compound & symmetry & functional & calculated bandgap energy [eV] \\
\hline
Y3ScO6 & Ia-3 & DD-r2SCANH with spin-orbit coupling & 6.43 \\
Ge2Si3As & R-3m & hybrid DFT (HSE06) & 0.81 \\
Cs3NaMgSe2I2 & I-4m2 & r2SCAN+rVV10 & 3.29 \\
ZrAuAl & F-43m & hybrid DFT (HSE06) & 0.86 \\
LiSi3As3 & Cmc21 & r2SCAN+rVV10 & 0.82 \\
PF3 & Cm & hybrid DFT (HSE06) & 7.33 \\
AlGe8Sb & R3m & hybrid DFT (HSE06) & 0.31 \\
xenon dichloride (XeCl2) & I4/mmm & hybrid DFT (HSE06) & 4.39 \\